DFT results

* Ge2 O6 Zr1 [P-31m]: HSE06 volume 10.4 Å3/atom
* cotunnite-type TiO2, temperature: 300: PBEsol κL along the c axis at 300 K from the phonon BTE with PBEsol 4.72 W/m-K; vs expt.: TiO2 (phase not stated): thermal conductivity 12.6 W/(m K) (along c, 309 K)